Calculated properties

## S on O's site near the interface of amorphous HfO2 on monolayer WS2, 3.0 Å into the amorphous HfO2 from interface 1, at a site bonded to 3 Hf
HSE06+D3(BJ) results
remark: one site in one model; shallow levels aren't counted; includes a wider rearrangement of the stack; a more oxidized form may be more stable
most stable charge state for E<sub>F</sub> at the valence band maximum of monolayer WS<sub>2</sub>: 4 e
net charge of the most stable defect state when the Fermi level is aligned with the CBM of the WS<sub>2</sub> monolayer: 0.00 e